First-principles data

PET-OMAD-S (machine-learned potential) run on Al2BNAsP in Cm finished: ΔE_mix vs. Cm Al2BNP2 and Cm Al2BNAs2 = -6.582 meV per atom
LAK run on Al4B2N2As3P in P1, #1 (remark: doubtful: it includes the strain energy of another functional's geometry) finished: ΔE_mix vs. Cm Al2BNP2 and Cm Al2BNAs2 = -1.325 meV per atom